r2SCAN gives La6In2C [Fm-3m] a bulk modulus of 41 GPa. r2SCAN+rVV10 predicts that Rb₃PrBi₂S₆ [C2/m] has a mean Bader charge (Rb) of 0.80 e, a mean Bader charge (Pr) of 1.97 e, a mean Bader charge (Bi) of 1.38 e and a mean Bader charge (S) of -1.19 e. r2SCAN gives AgZn₈Ga₂ [C2/m] an elastic constant (C46) of -6.4 GPa. r2SCAN predicts that Ti2Ir2Au [P4/mbm] has a nearest neighbours (Ti–Ir) of 2.58 Å and a nearest neighbours (Ir–Au) of 2.85 Å.